Calculated properties

r²SCAN+rVV10 run on GaP(110)/SiC(110) [F-43m] finished: work of separation = 2.42 J/m², minimum interfacial distance = 1.89 Å, dipole potential step across the interface = -0.26 eV
r²SCAN+rVV10 run on HfH₂(101)/PtSn₂(111) finished: work of separation = 1.41 J/m², minimum interfacial distance = 2.38 Å, CPD = -0.65 eV
r²SCAN+rVV10 run on Hf₃Ge₂(100)/NiSi₃P₄(100) (remark: this method failed a lab check: work of separation) finished: work of separation = 3.08 J/m²
r²SCAN+rVV10 run on hexagonal CdS(10-10)/BaTe₃(100) finished: work of separation = 0.31 J/m², minimum interfacial distance = 2.79 Å, dipole potential step across the interface = 0.27 eV